DFT results

Within HSE06, a neutral Hf vacancy (VHf) (site 3 of 3) in Hf5Ti2C7 in No. 2 (42 atoms per supercell) is found to have a density of states within about 0.4 eV of the Fermi level of 0.201 states/eV per atom.

Within PBEsol, PdNiCu2 in No. 166 is found to have a lattice constant a of 2.595 Å, a lattice constant c of 24.75 Å, a density of 10.09 g/cm³, a mean distance to the nearest neighbour of 2.499 Å and a shortest distance between two atoms of 2.467 Å.